monoclinic Hg4 S1 Se1 Te2 (Pm, #6), Pm-type order, 62% pairs of dissimilar atoms / GGA-PBEsol / unit-cell edge length a 6.254 angstrom / b lattice parameter 4.437 angstrom / lattice parameter c 8.892 angstrom / D_calc 7.865 g/cm3 / average nearest-neighbor distance 2.659 angstrom